Calculated properties

formula & space group & functional & remark & electron effective mass m* [m₀] \\
\hline
AlGa4Sb3Se3 & Pmm2, No. 25 & GGA-PBEsol & doubtful: the gap is so narrow that the bands may be inverted & 0.08 \\
CaAgAuSiS4 & C2, No. 5 & r²SCAN & - & 0.33 \\
Ca2MnI6 & R-3 & BEEF-vdW & doubtful & 4.24 \\
ordered Cs0.75Na0.25Te & Immm, No. 71 & r2SCAN+D3(BJ) & - & 0.28 \\
Na2LaSbS4 & P2/m, No. 10 & TASK & - & 0.47 \\
CaPb4S5 & Immm & SG4 & - & 0.24 \\
PbSn2S2Se & Cmc21, No. 36 & rev-vdW-DF2 & - & 0.33 \\
NaLiTaNbTe4 & C2/m, No. 12 & GGA-PBEsol & doubtful & 0.45 \\
LaCrCl2F4 & I4/mmm, No. 139 & r²SCAN & doubtful & 0.99 \\
ordered Mg0.2Zn0.8O & Immm, No. 71 & GGA-PBEsol & - & 0.21 \\
Sr3PbO4 & Pm-3m & r²SCAN & - & 0.35 \\
BeSeO & P213 & AK13 & - & 0.90 \\
B4AsP3 & P-43m, No. 215 & r²SCAN & - & 0.31 \\
hexagonal perovskite Ba5Ta4O15 & - & r²SCAN & - & 0.92 \\
Cd6S5Te & C2, No. 5 & r²SCAN & - & 0.14 \\
ordered InSe0.5S0.5 & Pmn21, No. 31 & LDA & - & 0.10 \\